Calculated properties

## the reaction CH3CH2CH* → CH3CH2C* + H* on Rh(111)
harmonic transition-state theory on rev-vdW-DF2 results
remark: this method missed its lab check on barriers
base-10 logarithm of the forward reaction rate constant in s⁻¹ at 200 °C: 13.0
base-10 logarithm of the forward reaction rate constant in s⁻¹ at 300 °C: 13.1
base-10 logarithm of the forward reaction rate constant in s⁻¹ at 400 °C: 13.1
lg(k_rev/s⁻¹) at 300 °C, site-normalised, unit coverages: 6.0

## amorphous oxide with a metal composition of In:Ga:Zn = 1:3:6, Zn atom (bonded to 4 O; 2.46 Å from the defect) at interstitial H (charge -1; as a hydroxyl; nearest metals Ga at 2.4 Å, Zn at 2.5 Å, Zn at 2.6 Å, Zn at 2.7 Å and Ga at 2.9 Å)
LAK on r2SCAN geometries results
remark: such values missed their lab check; a learned potential made the glass; metals trap two of the electrons, and in HSE06 such forms are almost never as stable as charge +1; includes a lasting rearrangement of the glass
⁶⁷Zn quadrupole coupling constant (C_Q): 21.1 MHz

## orthorhombic (Pca2_1) Hf₀.₅Zr₀.₅O₂(111) ferroelectric capacitor with Ru(0001) electrodes at zero bias, 6 cation planes thick, ordered alloy, hcp Ru strained to fit the film, abrupt single-domain model, polarization counted from cubic fluorite, with Al in place of all the outermost cations and 1/2 O removed for each outermost cation at its top interface, at the top electrode
PBEsol on r2SCAN+rVV10 geometries results
remark: the same calculation in r2SCAN+rVV10 missed its lab check; includes any change in the interface's bonding
ferroelectric modulation of the electron barrier height (polarisation away from minus towards the electrode): 0.11 eV

## PbZrO₃ with the perovskite structure, single-domain R3c phase at 0 K, strain fixed at the stress-free geometry, pseudocubic a ≤ b ≤ c
DFT-PBEsol results
remark: not checked against measurements; the cell is polar, so this may be a frozen ferroelectric's response
static dielectric tensor component εaa: 70.7
static dielectric constant along b: 71.1
static permittivity parallel to the c axis: 71.1